First-principles data

compound	space group	system	theory	result
NbTi₂CN₂	R3̄m	-	r²SCAN	formation energy -1.48 eV per atom
Ni₂SmB₂C	I4/mmm	(213) surface plane, no spin	r²SCAN	workfunction 3.54 eV